HSE06 gives F_O-V_In in bixbyite indium(III) oxide (space group Ia-3) (In sublattice position coordinated by 6 O atoms, mean separation 2.19 Å, total spin magnetization 2 μB (charge state +2), 1 μB (charge state +1)) (remark: the same atoms are lower as another defect; the carrier changes its orbital on the way; the host also self-traps holes; such barriers missed their lab check, and real ones can be far lower) an Eb (Marcus), hole capture, q = +1 of 0.04 eV.

r²SCAN predicts that an O atom (neighbours Zn at 1.84 Å (which has 3 O), Zn at 1.94 Å (4 O), Zn at 1.96 Å (4 O), Zn at 2.24 Å (4 O); 3.4 Å from the defect) at an O vacancy holding one H (charge +1; as H on metal; the missing O was bonded to 4 Zn; nearest metals Zn at 1.9 Å, Zn at 2.0 Å, Zn at 2.1 Å, Zn at 2.7 Å and Zn at 3.4 Å) in In-Zn-O in the amorphous phase (In:Zn at. ratio 1:3) (remark: such values missed their lab check; a learned potential made the glass) has an electric quadrupole coupling constant C_Q of the O-17 nucleus of 2.94 MHz and a quadrupole asymmetry parameter η of 0.41.

HSE06 gives a Tc_Si center in quartz (silica) (space group P3_221) (charge 0, spin 1/2, about C2 symmetry, nucleus: O with 2 Si at 1.61 to 1.62 Å, 3.44 Å from the atom with the most spin, mean of 2 alike) (remark: the ground state is unsure) an isotropic ¹⁷O HFCC of -0.30 MHz, a ¹⁷O dipolar hyperfine coupling T (A∥ = a_iso + 2T) of -0.27 MHz, a ¹⁷O NQCC of -5.33 MHz, a η of 0.21 and a net unpaired spin inside the atomic Voronoi polyhedron of 0.000 electrons.

r2SCAN on HSE06 geometries predicts that S_P-S_P in zinc-blende gallium phosphide (charge +1, spin 1/2, about C2v symmetry, nucleus: P with 4 Ga at 2.35 to 2.39 Å, 2.39 Å from the atom with the most spin, mean of 2 alike) (remark: this charge is never the stable one) has a net unpaired spin inside the atomic Voronoi polyhedron of 0.065 electrons.

rev-vdW-DF2 gives the band of the symmetric Mo-Cl stretch of Cl bonded to Mo and Rh (mixed with the Rh-Cl stretch of Cl bonded to Mo and Rh; one mode per cell) at the reacting site after the step MoCl5 → MoCl4* + Cl* on bare Rh(111) (1.0 nm² cell) (remark: such values missed their lab check in r2SCAN+rVV10; the product may have lower forms) a harmonic frequency ω of 311 1/cm.

HSE06 on r2SCAN geometries predicts that P-4m2 Si3Ge containing P_Si substitutional defects at 3.8×10²⁰ cm⁻³ (1.04% of all Si sites) (ordered alloy, neutral dopant array, 4 Si nearest neighbours, unrelaxed cell (undoped r2SCAN lattice), site symmetry -42m, SOC off) (remark: not checked against measurements; another form is close in energy, and other methods may prefer it; the sampled k-points may miss some valleys) has an εF − εc of 0.300 eV.

PBEsol predicts that the band of the Hf-O stretch of O bonded to Hf and Mo (mixed with the antisymmetric Hf-O stretch of OH bonded to two Hf; one mode per cell) at the reacting site after the step O-H* + MoO2Cl2 → O-MoO2Cl* + HCl on OH-terminated monoclinic HfO2(001) (7.6 bridging OH nm⁻²) (lateral cell size 1.1 nm²) (remark: the product may have lower forms) has an avg. bond length (stretching bonds) of 2.266 angstrom.

rev-vdW-DF2 predicts that the reaction MoH2Cp2* + O* → MoH2(Cp)* + cyclo[CH(O)CHCHCHCH]* on Mo(111) (remark: the barrier may be far too high, as the path may not begin at the reactant's lowest pose; DFT didn't follow the whole path) has a transition-state Mo–C bond length for the bond being broken of 3.04 angstrom, a carbon-oxygen distance in the activated complex (bond being formed) of 1.82 angstrom, a ν‡ (magnitude of the imaginary frequency, fixed slab) of 430 1/cm, a net atomic Bader charges summed over the adsorbate in the transition state of -2.52 e and a ZPE correction to Ea,fwd of -0.02 eV.